Simulation summary

Crystal, Symmetry, Case, Method, Remark, Result
Cd₃Zn₂Se₄Te, Cm, at 2 GPa, Stillinger-Weber (force field), -, lowest optical phonon frequency at Γ (imaginary shown as negative) 58.11 1/cm
Sr2MgS3, P-3m1, -, TASK, -, effective mass of electrons 0.44 m_e
CuAlSTe, Cc, -, TASK, -, calculated band-gap energy 2.3 eV
Ta2Pb, I4/mmm, -3.6% biaxial strain in the (110) plane, M06-SX, -, calculated band-gap energy 0.0 eV
Na₃In₂GaO₆, C2/m, -, SevenNet-l3i5 (machine-learned potential), without LO-TO splitting, highest-frequency Γ mode without LO–TO splitting 497 1/cm
MoMn3Ge2C2, P3m1, -, SevenNet-l3i5 (machine-learned potential), -, formation energy -0.1 eV/atom
Cu₂SnSiO₆, Pmm2, +0.75% shear strain between [100] and [010], HSE06, not the ground state, mean nearest-neighbour distance 1.817 Å; shortest Si–X distance (X in the first shell) 1.623 Å; longest Si–X distance (X = first-shell neighbor) 1.682 Å
CdZn₃Se₃Te, Cm, -, Stillinger-Weber (force field), -, bulk modulus B0 67 GPa